Computed values

With DFT-HSE06, we obtain for Ca6La6BiGa17O6S36 (P1) a formation energy of -1.57 eV/atom.